Calculated properties

Q: What does DFT (PBEsol) give for NbTi3O8 (#12) ((001) plane strained biaxially by -1%)?
A: The calculated E_g is 0.00 eV.

Task: estimate the SevenNet-l3i5 (machine-learned potential) result for Bi2Os2O7 (#227).
Answer: mean atomic volume 13.0 Å³ per atom

Q: What does DFT (PBEsol) give for a two-dimensional structure of GaAsSe2Te (remark: doubtful)?
A: The electron affinity χ is 5.33 eV.

Task: estimate the DFT (LDA) result for Pb3HfNb2O9 (#65).
Answer: lattice parameter a 5.725 Å, unit cell dimension b 17.05 Å, lattice parameter c 4.032 Å, mass density 9.534 g/cm³, average distance from each atom to its closest neighbor 2.167 Å and min. O–1NN distance 1.984 Å